rhombohedral perovskite GaLaO3, uniaxial [1-100] strain of +3.6%, laterally clamped / r²SCAN / mean distance to the nearest neighbour: 2.077 Å / shortest distance from La to its first shell of neighbours: 2.426 Å / longest distance from La to its first shell of neighbours: 2.456 Å
ZrHf3Se5Te3 (P3m1, #156), lattice fixed to that of Hf3TiSe5Te3 / HISS+SOC / calculated band gap: 0.0 eV